Computed values

[PET-OMat-S (machine-learned potential)] As₄BGa₇In₄P₈ [Fmm2, No. 42]: bulk modulus B0 = 67 GPa
[PET-OMat-S (machine-learned potential)] Hf₂IrNZr [Cmcm, No. 63]: Voigt–Reuss–Hill shear modulus = 77.95 GPa, Young's modulus E in the Hill approximation = 203.4 GPa, Poisson's ratio (Hill) = 0.305, polycrystalline longitudinal elastic wave velocity vl = 4.609 km/s, vt (polycrystal) = 2.442 km/s, Debye temperature (elastic) = 318.4 K
[rev-vdW-DF2] IrSiTa [F4̄3m, No. 216], Ir-site Ru, sublattice concentration 1/16 (remark: doubtful: it includes the strain energy of another functional's geometry): energy of substitution = 1.4 eV
[r2SCAN meta-GGA] Cd₄SSe₂Te [R3m, No. 160], neutral interstitial F atom, 48-site supercell: calculated width of the largest electronic gap close to EF = 0.655 eV, calculated energy of the lowest unoccupied state relative to the highest occupied state = 0.000 eV
[optB88-vdW] Ag₃AuIn₈ [Pm3̄m, No. 221], (111)-oriented surface, thickness t = 3.8 Å (remark: doubtful): density of electronic states g(E) within roughly 0.2 eV on either side of the Fermi level = 0.602 states/eV per atom
[DFT (PBEsol)] NbPd₃Zn₂ [P4/mmm, No. 123], Nb-site Ti, sublattice concentration 1/4: density of electronic states g(E) within roughly 0.4 eV on either side of the Fermi level = 0.420 states/eV per atom
[MACE-MPA-0 (machine-learned potential)] hexagonal GST-147, Sb-site W (site 2 of 2), sublattice concentration 1/16 (remark: doubtful: it includes the strain energy of another functional's geometry): energy of substitution = 1.7 eV
[r2SCAN meta-GGA] Cu₂MnPt [I4/mmm, No. 139], (100)-oriented surface, thickness t = 3.7 Å: electron work function = 4.2 eV
[DFT (PBEsol)] Pb3SSe2 [P21/m], (010) surface, 8.5 Å film: E_vac − E_VBM = 4.7 eV
[HLE17] Ag₃Ca₂Sc [P4/mmm, No. 123]: density of electronic states g(E) within roughly 0.4 eV on either side of the Fermi level = 0.900 states/eV per atom
[mBJ] O₇Si₂TiY [C2, No. 5], O-site H (site 2 of 4), 14.3% H-doped: cell spin magnetic moment = 2 μB, largest on-site spin moment = 1.672 μB
[GAM] Cu₂InPd [P4/mmm, No. 123], Cu-site Pt, sublattice concentration 1/16: energy of substitution = -0.7 eV
[DFT-LDA] Ba₂In₄IrPd [Amm2, No. 38], (010)-oriented surface, thickness t = 6.8 Å: electron work function = 2.9 eV
[HSE06 hybrid DFT] Cu₂Pt, thin film exposing the (001) face, t ≈ 11 Å, outermost Cu atoms replaced with Ag: calculated Eg = 0.0 eV
[rMS-RPBEl] BaAg2SiSe2Te2 [Fmm2], (110) surface, 3.6 Å film (remark: doubtful: it includes the strain energy of another functional's geometry): surface energy per unit area = 0.1 J/m²
[DFT-LDA] CdGe₂Na₆ [C2/m, No. 12], Cd-site In, sublattice concentration 1/4 (remark: doubtful: it includes the strain energy of another functional's geometry): energy of substitution = 0.2 eV
[PET-MAD-S 1.6 (machine-learned potential)] GaIn₃P₂Sb₂ [R3m, No. 160]: Voigt–Reuss–Hill shear modulus = 26.54 GPa, Young's modulus E in the Hill approximation = 68.37 GPa, elastic stiffness constant C11 = 92.94 GPa, elastic stiffness constant C12 = 34.85 GPa, elastic stiffness constant C13 = 30.64 GPa, elastic stiffness constant C33 = 106.0 GPa
[r2SCAN meta-GGA] Au2PdCu3 [P4/mmm]: density of electronic states g(E) within roughly 0.4 eV on either side of the Fermi level = 0.285 states/eV per atom
[vdW-DF-C09] BaCaSe₃Zn [Cmcm, No. 63], Ba-site Sr, sublattice concentration 1/6 (remark: doubtful: it includes the strain energy of another functional's geometry): energy of substitution = 0.3 eV
[HSE06 hybrid DFT] BaMgO₈Ru₂ [I4̄, No. 82]: calculated Eg = 1.3 eV
[r2SCAN+rVV10] W3Mo [P4/mmm], neutral Mo-on-W antisite (next to 4 Mo and 4 W), 32-atom cell: density of electronic states g(E) within roughly 0.4 eV on either side of the Fermi level = 0.462 states/eV per atom
[DD-PBE0] F₄Rb₂V [I4/mmm, No. 139], neutral F vacancy (next to 2 V), 28-site supercell: calculated width of the largest electronic gap close to EF = 3.449 eV, calculated energy of the lowest unoccupied state relative to the highest occupied state = 3.449 eV, cell spin magnetic moment = 1 μB, largest on-site spin moment = 2.532 μB
[HSEsol] Co₈Ta [I4/mmm, No. 139], (110)-oriented surface, thickness t = 10.6 Å (remark: doubtful: it includes the strain energy of another functional's geometry): surface energy per unit area = 1.9 J/m²
[r2SCAN+SOC] Hf2RuSi2 [C2/m], neutral Hf vacancy (15-fold site), 30-atom cell, from the pure elements (remark: doubtful: it includes the strain energy of another functional's geometry): formation enthalpy = 4.1 eV